Simulation summary

Formula	Symmetry	System	Theory	Remark	Transition level above valence band (+1/0) [eV]	Pressure coefficient of the transition level's height above the valence band (+1/0) [meV/GPa]	Pressure coefficient of the transition level's depth below the conduction band (+1/0) [meV/GPa]
4H-SiC	P63mc	As on Si's site next to vanadium (V, which isn't a vacancy) on Si's site, in its lowest form at each charge	r2SCAN	not checked against measurements	1.33	12	-10